Simulation summary

Calculations on V3Mn6ZnCd2 (space group Cmmm) with DFT-PBEsol (remark: doubtful) yield an energy of mixing from VMn2Zn and VMn2Cd in the P4/mmm structure of 23.40 meV/atom, a Poisson's ratio (Hill average) of 0.280, a longitudinal speed of sound in a polycrystal of 5.546 km/s, a transverse speed of sound in a polycrystal of 3.066 km/s and an elastic Debye temperature of 431.2 K.